* trigonal TmCrTeO<sub>6</sub> (P-31c): r2SCAN+U abs(m<sub>s</sub>) on Cr (SOC, no 4f moments) 2.42 μ_B
* trigonal potassium thulium osmium oxide (K<sub>3</sub>TmOs<sub>2</sub>O<sub>9</sub>) (P-3m1): DFT-r2SCAN abs(m<sub>s</sub>) on Os (SOC, no 4f moments) 0.29 μ_B
* Nd2Cu(SO4)2(TeO3)2 (P-1): r2SCAN+U abs(m<sub>s</sub>) on Cu (SOC, no 4f moments) 0.75 μ_B